DFT results

r2SCAN gives LuIrGe2 [Cmcm] a density of 11.33 g/cm³, an energy above competing phases of 111 meV/atom, a cohesive energy of 5.47 eV/atom and a states at Fermi level of 0.36 per eV per atom.